Computed values

Calculations on gaseous Sn(SiH3)3 (name: tris(silyl)tin) with ωB97X-D3(BJ) yield a Sn-Si distance (center to ligand) of 2.528 Å and a Si-Sn-Si angle of 113 degrees.
With ωB97X-D3(BJ), we obtain for gaseous Sn(SiH3)4 (name: tetrakis(silyl)tin) a Sn-Si distance (center to ligand) of 2.529 Å, a smallest Si-Sn-Si angle of 109 degrees and a largest Si-Sn-Si angle of 110 degrees.